Computed values

We ran rev-vdW-DF2 on an ordered monolayer of the amine C6H7N (R-NH2 → RNH2*, R = phenyl) on clean Cu(100) (3.94 × 10¹⁴ molecules/cm², 2 per cell) (remark: this kind of calculation missed its lab check; not every molecule is bonded to the surface) and found that its film thickness from the topmost atom of the uncoated substrate to the topmost atom of the monolayer, ignoring hydrogen is 5.6 angstrom.

When an ordered monolayer of the sulfonic acid C10H5F17O3S (R-SO3H → RSO3* + H*, R = 1H,1H,2H,2H-perfluorodecyl, H* on a surface anion) on bare β-Ga2O3(010) (1.46 molecules per nm², 1 per cell) is calculated with rev-vdW-DF2 (remark: this kind of calculation missed its lab check), the film thickness from the topmost atom of the uncoated substrate to the topmost atom of the monolayer, ignoring hydrogen is 8.1 angstrom.